First-principles data

| Crystal | System | Functional | Remark | O 1s binding energy shift without final-state effects, relative to the O average in the defect-free film [eV] | Change in the atom's initial-state O 1s binding energy on introducing the defect [eV] |
|---|---|---|---|---|---|
| underdense amorphous InGaZnO4 of density 4.75 g/cm³ | O atom (bonded to 2 Ga and 1 Zn; 3.70 Å from the defect) at an O vacancy holding one H (charge +1; as H on metal; the missing O was bonded to 3 In; nearest metals In at 1.9 Å, In at 2.1 Å, In at 2.1 Å, Zn at 3.2 Å and Zn at 3.4 Å) | r2SCAN | not checked against measurements; a learned potential made the glass; without the cell's charged background, about 0.2 eV higher per unit of positive charge; with the core hole its sign may differ | -0.10 | 0.01 |